{"formula": "Ca2LuWO6 (calcium lutetium tungsten oxide)", "sg": "C2/m, #12", "case": "with the lattice vectors of Sr2LuWO6", "xc": "DFT-r2SCAN", "calculated band gap [eV]": 0.00}
{"formula": "MgZnPt2O6 (magnesium zinc platinum oxide)", "sg": "R3, #146", "xc": "DFT-HSE06", "calculated band gap [eV]": 2.66}